First-principles data

InZr3F15 (R-3c, No. 167) by r2SCAN -> cell volume per atom 12.4 Å³/atom